PdCl₂ (bulk) (Pnnm), etch reaction PdCl2(s) + HBr(g) → PdClBr(g) + HCl(g); HSE06-D3(BJ)//r²SCAN+rVV10 (remark: only r2SCAN+rVV10 has a lab check's verdict; another spin state is close in energy); energy of the overall reaction per atom removed: 2.77 eV